Simulation summary

Crystal; System; Theory; Remark; Structural relaxation energy of the q = -1 state from the atomic positions of the q = 0 state [eV]
monoclinic HfO2; Sr-on-Hf substitution, total magnetic moment 0 μB for q = 0 and 1 μB for q = -1, metastable configuration at q = -1; HISS; "one charge is never the lowest (negative U); such values missed their lab check"; 4.38